Ba3Sr2Pd3 (Cm, No. 8) by r²SCAN → nearest-neighbour bond length d(Sr–Pd) 3.01 Å, nearest-neighbour bond length d(Ba–Pd) 3.05 Å
Nb2Ni2In (P42/mnm) by r²SCAN → first-neighbor distance r(Ni–Ni) 2.46 Å, nearest-neighbour bond length d(Nb–Ni) 2.57 Å, nearest-neighbour bond length d(Ni–In) 2.74 Å
Rb2NaScBr6 (I4/m, No. 87) by r²SCAN+rVV10 → nearest-neighbour bond length d(Sc–Br) 2.63 Å, nearest-neighbour bond length d(Na–Br) 2.84 Å, nearest-neighbour bond length d(Rb–Br) 3.48 Å
TlCu2O2(SeO4)2 (C2/m, No. 12) by r²SCAN → nearest-neighbour bond length d(Se–O) 1.61 Å, nearest-neighbour bond length d(Cu–O) 1.78 Å, nearest-neighbour bond length d(Tl–O) 2.91 Å
PaI5Br (Imm2, No. 44) by r²SCAN+rVV10 → nearest-neighbour bond length d(Pa–I) 2.88 Å, first-neighbor distance r(I–I) 2.96 Å, nearest-neighbour bond length d(Pa–Br) 3.03 Å
Fr3TlCl4 (P2/c, No. 13) by r²SCAN+rVV10 → nearest-neighbour bond length d(Tl–Cl) 3.23 Å, nearest-neighbour bond length d(Fr–Cl) 3.42 Å
TiCrSi4 (P2, No. 3) by r²SCAN → nearest-neighbour bond length d(Cr–Si) 2.44 Å, first-neighbor distance r(Si–Si) 2.46 Å, nearest-neighbour bond length d(Ti–Si) 2.51 Å
Ba2Sr2Pd3 (C2/m, No. 12) by r²SCAN → first-neighbor distance r(Pd–Pd) 3.00 Å, nearest-neighbour bond length d(Sr–Pd) 3.02 Å, nearest-neighbour bond length d(Ba–Pd) 3.27 Å
LaZnIn (P63mc, No. 186) by r²SCAN → nearest-neighbour bond length d(Zn–In) 2.82 Å, nearest-neighbour bond length d(La–Zn) 3.17 Å
TiNbRhIr (I-4m2, No. 119) by r²SCAN → nearest-neighbour bond length d(Nb–Rh) 2.75 Å, nearest-neighbour bond length d(Ti–Ir) 2.75 Å, nearest-neighbour bond length d(Ti–Rh) 2.75 Å
Zr2Te4O11Cl2 (P-1, No. 2) by r²SCAN+rVV10 → nearest-neighbour bond length d(Te–O) 1.83 Å, nearest-neighbour bond length d(Zr–O) 2.01 Å, nearest-neighbour bond length d(Te–Cl) 2.81 Å
MgNi14Ir (Amm2) by r²SCAN → first-neighbor distance r(Ni–Ni) 2.45 Å, nearest-neighbour bond length d(Mg–Ni) 2.50 Å, nearest-neighbour bond length d(Ni–Ir) 2.50 Å
AcAgHg (P-6m2, No. 187) by r²SCAN → nearest-neighbour bond length d(Ag–Hg) 2.86 Å, nearest-neighbour bond length d(Ac–Ag) 3.47 Å
Ni3Rh4Ir2 (C2/m, No. 12) by r²SCAN → first-neighbor distance r(Rh–Rh) 2.54 Å, nearest-neighbour bond length d(Ni–Rh) 2.60 Å, nearest-neighbour bond length d(Rh–Ir) 2.63 Å
CsTlHgBr4 (P21/m) by r²SCAN+rVV10 → nearest-neighbour bond length d(Hg–Br) 2.57 Å, nearest-neighbour bond length d(Tl–Br) 3.25 Å, nearest-neighbour bond length d(Cs–Br) 3.53 Å
Ti5Te6Se2 (C2/m) by r²SCAN+rVV10 → nearest-neighbour bond length d(Ti–Se) 2.50 Å, nearest-neighbour bond length d(Ti–Te) 2.73 Å
Sr4TlSn3 (Pmm2, No. 25) by r²SCAN → first-neighbor distance r(Sn–Sn) 2.97 Å, nearest-neighbour bond length d(Tl–Sn) 3.02 Å, nearest-neighbour bond length d(Sr–Tl) 3.43 Å, nearest-neighbour bond length d(Sr–Sn) 3.46 Å
PdIn2 (Fm-3m, No. 225) by r²SCAN → nearest-neighbour bond length d(Pd–In) 2.77 Å
Cu3Ru4O12 (Im-3) by r²SCAN+U → nearest-neighbour bond length d(Cu–O) 1.91 Å, nearest-neighbour bond length d(Ru–O) 1.96 Å
Ca3PbH2 (Cmcm) by r²SCAN → nearest-neighbour bond length d(Ca–H) 2.23 Å, nearest-neighbour bond length d(Ca–Pb) 3.33 Å
AgP15 (P-1, No. 2) by r²SCAN+rVV10 → first-neighbor distance r(P–P) 2.17 Å, nearest-neighbour bond length d(Ag–P) 2.50 Å
WAl (Fd-3m, No. 227) by r²SCAN → nearest-neighbour bond length d(W–Al) 2.69 Å, first-neighbor distance r(W–W) 2.69 Å
MnRuSi2 (Pmma, No. 51) by r²SCAN → nearest-neighbour bond length d(Mn–Si) 2.37 Å, nearest-neighbour bond length d(Ru–Si) 2.47 Å
Ca5Sb2As2 (Cmce, No. 64) by r²SCAN+rVV10 → first-neighbor distance r(Sb–Sb) 2.82 Å, nearest-neighbour bond length d(Ca–As) 2.99 Å